DFT results

| crystal | space group | method | result |
|---|---|---|---|
| TaNb6W | Amm2 | r²SCAN | ħω_p (intraband, unscreened) 7.36 eV; minimum unscreened ħω_p over polarizations 6.87 eV; energy of the lowest plasmon mode 13.71 eV; localized surface plasmon resonance quality factor −ε1/ε2 at 633 nm 0.08; total solar absorptance of an opaque surface 31 %; luminous transmittance of a 10 nm thick film 22 % |
| La-Y-Au compound LaY3Au4 | R-3m | r²SCAN | interband ε2 at 3 eV 4.9; interband ε2 at 5 eV 7.3 |
| yttrium ruthenium phosphide YRu2P2 | I4/mmm | r²SCAN | orbital-resolved DOS at EF for Y 4d (eV⁻¹ per Y atom) 0.45; orbital-resolved DOS at EF for Ru 4d (eV⁻¹ per Ru atom) 0.46; orbital-resolved DOS at EF for P 3p (eV⁻¹ per P atom) 0.14 |
| (NH4)2Fe(C2O4)Cl3·2H2O | P21/m | r²SCAN+U+rVV10 | average spin moment ms per Fe site including the moments it induces 5 μB |
| strontium copper manganese sulfide SrCuMnS3 | P21/m | r²SCAN | D(EF) 0.40 per eV per atom |
| SmCu2O4 | C2/c | r²SCAN | hole effective mass along the b axis 3.6 m₀; hole effective mass at 16° from the a axis 6.4 m₀; mh at 16° to the (001) plane normal 12 m₀ |
| arsenic(III) sulfide (As2S3) | C2/m | r²SCAN+rVV10 | As 4s orbital occupancy per atom 1.9; normalized first moment of the occupied As 4s projected density of states about the VBM -10.24 eV; As 4p orbital occupancy per atom 2.6; S 3p orbital occupancy per atom 4.4; normalized first moment of the occupied S 3p projected density of states about the VBM -3.13 eV |
| Sc-Zn compound ScZn4 | I4/mmm | r²SCAN | D(EF) 0.49 per eV per atom |